## Si(110), with one H on each top Si atom, etch step (*Si)(*SiH)2SiF + HF(g) → (*SiH)2SiF2 + *SiH (HF breaking the Si-Si back bond), 1.25 nm² cell
HSE06-D3(BJ)//r²SCAN+rVV10 results
remark: r2SCAN+rVV10 missed its lab check on barriers
reaction barrier measured from the adsorbed initial state: 1.87 eV
barrier height relative to the separated reactants: 1.60 eV
E_a,rev: 2.38 eV

## α-cristobalite SiO2(101) slab terminated by 4.9 single Si–OH groups per nm² of surface, etch step (*O)2TiF2 + H2O(g) → (*O)TiF2(OH) + *OH (H2O breaking the Ti-O back bond; once the site has reacted with 1 HF; Ti in place of the reacting Si atom; the site also has a dative bond to *OH), 1.63 nm² surface cell
HSE06-D3(BJ)//r²SCAN+rVV10 results
remark: r2SCAN+rVV10 missed its lab check on barriers
reaction barrier measured from the adsorbed initial state: 0.93 eV
barrier height relative to the separated reactants: 0.32 eV
E_a,rev: 0.22 eV